According to RPBE//rev-vdW-DF2, the reaction of adsorbed N₂H₄ with adsorbed Cl to give adsorbed NH₂NH and adsorbed HCl on Mo(110) pre-covered with 5.3 Cl atoms per nm² (in-plane cell area 1.12 nm²) (remark: an adsorbed state may be short-lived; the layer rearranges into a higher form than its reference, and a lower one may exist) has an activation energy of the reverse reaction from the separately adsorbed products of 0.26 eV.